Simulation summary

With transition-state theory on optB88-vdW//r²SCAN+rVV10, we obtain for the reaction O-H* + HfCp2Cl2 → O-Hf(C5H5)2Cl* + HCl (HfCp2Cl2 = dichlorobis(cyclopentadienyl)hafnium) on amorphous SiO2 with 4.1 OH per nm² (1.45 nm² cell, gas at 10 Pa) (remark: r2SCAN+rVV10 missed its lab check on sticking probabilities; a lower path may exist; one patch of a glass that a learned potential made; the adsorbed and transition states count from slightly different forms of the surface; the slab has a lower form) a Arrhenius activation energy of the reaction from the adsorbed state (250 °C) of 0.95 eV and a log10 of the rate constant of the reaction from the adsorbed state in s⁻¹ (250 °C) of 2.1.